* powellite (CaMoO4), (001) face, terminated by 2 O over CaMo, from the bulk band edges: HSE ionization potential (IP) 8.55 eV
* 2H-WS2, O_S-C_S pair: r²SCAN (remark: C_S–O_S(0) has its parts in two layers; C_S–O_S(-1) has its parts in two layers) (0/−) thermodynamic transition level above the valence band edge 0.37 eV